Compound & Space group & Case & Theory & Remark & Ionization energy [eV] \\
\hline
Ag₂MgSnO₄ & C2/c, monoclinic & (001) slab & r2SCAN+rVV10 & - & 5.46 \\
Ba₂InBi₂F & P4₂/mcm, tetragonal & (100) slab & r2SCAN+rVV10 & - & 3.64 \\
Li2TiN2 & Pmma & (001) surface & r2SCAN & - & 4.97 \\
IrTa₇Nb₇ReO₄₀ & Cm, monoclinic & (010) slab & r2SCAN & - & 7.33 \\
Ba7Sr6Hg(O2)14 & P-1 & (032) surface & r2SCAN & - & 4.58 \\
CaSn₂O₅ & Cmcm, orthorhombic & (110) slab & r2SCAN & - & 6.37 \\
Ti₂SnO₆ & P4₂/mnm, tetragonal & (110) slab & r2SCAN & - & 7.86 \\
GeTe & P2₁3, cubic & (100) slab & r2SCAN & - & 4.82 \\
CsGaSe₂-mC64 & - & (001) slab & r2SCAN & - & 4.77 \\
Na₃LiW₂Mo₄Se₈ & P-1, triclinic & (010) slab & r2SCAN & - & 3.42 \\
Cd4Te3Se & Pmn21 & (110) surface & r2SCAN & - & 5.72 \\
LaReO₄(CO₃) & P2₁/c, monoclinic & (001) slab & r2SCAN+rVV10 & - & 8.90 \\
Ag₃SbS₄ & C2, monoclinic & (100) slab & r2SCAN+rVV10 & - & 5.80 \\
TiS2 & P63/mmc & (0001) surface & optB86b-vdW & - & 6.61 \\
TlSmS2 & R-3m & (0001) surface & r2SCAN+rVV10 & 4f levels left out & 4.56 \\
Ca₃Lu₂Ge₃O₁₂ & Ia-3d, cubic & (110) slab & r2SCAN & - & 5.55 \\
As2S3 & P21/c & (010) surface & r2SCAN+rVV10 & - & 6.02 \\
CaTiN₂ & Pmmn, orthorhombic & (001) slab & r2SCAN & - & 3.12 \\
wurtzite-derived Mg₂SbN₃ & - & (100) slab & r2SCAN+rVV10 & - & 5.07 \\
Li₂SrBr₄ & P4₁22, tetragonal & (110) slab & r2SCAN & - & 6.92 \\
Sr2CaF6 & I4/mmm & (103) surface & r2SCAN+rVV10 & - & 8.13 \\
tetragonal LiBO₂ & - & (110) slab & r2SCAN & - & 6.80 \\
high-temperature monoclinic BiPO₄ & - & (010) slab & r2SCAN+rVV10 & - & 7.53 \\
BaCdS2 & Pnma & (101) surface & r2SCAN+rVV10 & - & 4.86 \\